Calculated properties

Within r²SCAN, HgSb2Te2Cl2 (C2/m) is found to have a mass per unit volume of 5.806 g cm⁻³, an average distance from each atom to its closest neighbor of 2.949 Å, an a of 15.02 Å, a lattice parameter b of 4.147 Å, a cell length c of 7.316 Å and an interaxial angle β in the conventional cell of 104.8 °. Within r²SCAN, CdPbAs2 (P-4m2) is found to have a mass per unit volume of 6.490 g cm⁻³, an average distance from each atom to its closest neighbor of 2.669 Å, an a of 4.404 Å, a cell length c of 6.192 Å and an avg. NN distance at the Pb site (4 neighbors) of 2.740 Å.